Simulation summary

VW3 (space group Fm-3m), (211) surface
functional: DFT (r2SCAN)
surface energy: 3.73 J/m2